Calculated properties

## palladium gold indium antimonide (Pd₃Au₃InSb) (Pm, #6)
DFT-PBEsol results
longitudinal sound speed in the polycrystalline material: 3.659 km s⁻¹
speed of sound (shear waves, polycrystal): 1.364 km s⁻¹
θD from the mean sound velocity: 179.3 K

## Ti₂N₂O (Cmc2₁, #36), (010) slab, d_slab = 6.0 Å
N12-SX results
calculated lowest direct band-gap energy E_dir: 3.377 eV

## rhenium iron phosphide (ReFeP) (Pnma, #62), (010) slab, d_slab = 5.6 Å
DFT-PBEsol results
WF: 5.01 eV

## chalcopyrite AgInSe₂ (I4̄2d, #122), (110) slab, d_slab = 4.3 Å
DFT-r2SCAN results
valence band maximum below the vacuum level: 6.13 eV

## TiNbCAs (P3̄m1, #164)
BEEF-vdW results
density of states N(E) averaged over approximately EF ± 0.4 eV: 0.300 states/eV per atom

## MgLaCuZn intermetallic (F4̄3m, #216)
DFT-r2SCAN results
a-axis length: 6.961 Å

## zinc aluminum telluride (Zn₂AlTe₄) (P4̄2m, #111), Pb_Al defect, substitution level 1/4
rev-vdW-DF2 results
density of states N(E) averaged over approximately EF ± 0.4 eV: 0.538 states/eV per atom

## M-GdTaO₄
PBE0 results
calculated largest spacing between adjacent energy levels near the Fermi level: 6.233 eV
calculated HOMO-LUMO gap: 6.233 eV
largest on-site spin moment: 6.843 μ_B

## cobalt indium oxide (Co₃In₂O₈) (C2/m, #12)
DFT-r2SCAN results
density of states N(E) averaged over approximately EF ± 0.4 eV: 0.432 states/eV per atom
spin polarisation in the vicinity of the Fermi level: -51.88 %
largest on-site spin moment: 0.328 μ_B

## TiSnSb (Fddd), (010) surface, 12.1 Å film
HSE12 results
WF: 4.05 eV

## yttrium aluminum nitride (Y₃AlN) (Pm3̄m, #221), Sn_Al defect, substitution level 1/8
DFT-HSE06 results
substitutional energy: -0.77 eV

## bismuth oxide (Bi₂O₃) (Pbcn, #60)
DFT-HSE06 results
a-axis length: 12.04 Å
unit-cell parameter b: 5.556 Å
c-axis lattice parameter: 5.537 Å
D_calc: 8.356 g/cc
mean NN distance: 2.111 Å
shortest interatomic distance d_min: 2.072 Å
measured: Bi2O3 (α, P21/c): density = 9.39 g/cm³